DFT results

KH4C2PO6 (space group P21) by r²SCAN -> C46 -2.0 GPa
Al1 Se2 (space group C2/m) by r2SCAN+rVV10 (remark: elastically unstable) -> C46 -4.9 GPa
Bi2 Ir1 Mg1 O6 (space group P21/c) by r²SCAN -> C11 177 GPa, C12 82.7 GPa, C13 63.7 GPa, C22 164 GPa, C23 68.0 GPa, C33 187 GPa
A-site-ordered perovskite NaCu3Ru4O12 by r²SCAN -> C11 434 GPa, C12 139 GPa, C44 82.7 GPa
Hf1 O7 Si2 Sr1 (space group C2) by r²SCAN -> C46 25.0 GPa
F6 Li1 W1 (space group P-1) by r2SCAN+U -> C45 0.6 GPa, C46 -2.2 GPa, C56 -5.1 GPa
ordered La3GeTe1.5Se0.5 (space group C2/m) by r2SCAN+rVV10 -> C46 -10.1 GPa
C7H5NdO7S (space group P-1) by r2SCAN+rVV10 -> C45 8.8 GPa, C46 0.5 GPa, C56 7.5 GPa